corundum (alumina), nearest-neighbor F$_\text{O}$–N$_\text{O}$ pair, charge +1, spin 1/2, about C1 symmetry, nucleus: Al with 5 O at 1.87 to 1.99 Å and 1 N at 1.93 Å, 1.93 Å from the atom with the most spin | HSE06 | quadrupole coupling eQVzz/h of ²⁷Al: -3.49 MHz | field-gradient asymmetry η: 0.70 | net spin on the atom (in its Voronoi cell): 0.005 electrons | net s spin on the atom (in its PAW sphere): -0.002 electrons | net p spin on the atom (in its PAW sphere): -0.001 electrons | net d spin on the atom (in its PAW sphere): 0.002 electrons
wurtzite aluminum nitride (P6$_3$mc), nearest-neighbor S$_\text{N}$–V$_\text{N}$ pair, charge -1, spin 1/2, about C1 symmetry, nucleus: Al with 3 N at 1.93 to 1.95 Å, 2.91 Å from the atom with the most spin | DD-PBE0 on HSE06 geometries | quadrupole coupling eQVzz/h of ²⁷Al: -5.53 MHz | net spin on the atom (in its Voronoi cell): 0.146 electrons
bixbyite indium oxide, nearest-neighbor Al$_\text{In}$–Mo$_\text{In}$ pair, charge +1, spin 1, on the In site with 6 O at a mean 2.18 Å and the In site with 6 O at a mean 2.19 Å, about C1 symmetry, nucleus: Al with 6 O at 1.94 to 2.15 Å, part of the defect, 3.3 Å from the atom with the most spin | DD-PBE0 on HSE06 geometries | quadrupole coupling eQVzz/h of ²⁷Al: 4.92 MHz | net spin on the atom (in its Voronoi cell): 0.006 electrons